scandium gallium nitride (Sc2Ga3N5) (Pmn2_1, No. 31) was studied in r²SCAN, where its calculated minimum vertical gap between the valence and conduction bands equals 0.89 eV. Within r²SCAN, intermetallic Mo2FeAl8 (C2/m, No. 12) is found to have an elastic shear modulus of 97 GPa and a Young's modulus of 237 GPa. Within r2SCAN+rVV10, Co2GeTe5 (P2/m, No. 10) is found to have a calculated Eg of 0.00 eV. Within r2SCAN+rVV10, Ta2O (P21/c) (no spin) is found to have an atomic volume of 14.5 Å³/atom. Within r²SCAN, intermetallic Mn2Be17 (R-3m, No. 166) is found to have a volumetric mass density of 2.72 g/cm^3, an energy relative to the most stable decomposition products of -10 meV per atom, a cohesion energy of 3.83 eV per atom and a DOS at the Fermi level of 0.12 per eV per atom. Within r²SCAN, GeIr2O5 (P-1, No. 2) is found to have an E_f of -0.91 eV per atom. nickel selenide (NiSe) (P2_1/c, No. 14) was studied in r²SCAN, where its magnetic moment per atom equals 0.00 μB/atom. Within r2SCAN+rVV10, Cu4SnTe4 (I4/mmm) is found to have a magnetic moment per atom of 0.00 μB/atom. Sr2MoO5 (P212121) was studied in r2SCAN+rVV10, where its volumetric mass density equals 4.90 g/cm^3, its energy relative to the most stable decomposition products equals -1 meV per atom and its cohesion energy equals 5.90 eV per atom. Within r²SCAN, intermetallic MgTi4Mn2(10-11) (R-3m, No. 166) is found to have a WF of 3.59 eV. Within r2SCAN+rVV10, copper tin oxide (Cu2SnO5) (P1, No. 1) is found to have a maximum on-site magnetic moment of 0.58 μB, a magnetization of 0.00 T and a magnitude of the spin polarisation P at the Fermi energy of 66 %. intermetallic HfTaFe6 (P-6m2, No. 187) was studied in r²SCAN, where its atomic volume equals 13.6 Å³/atom.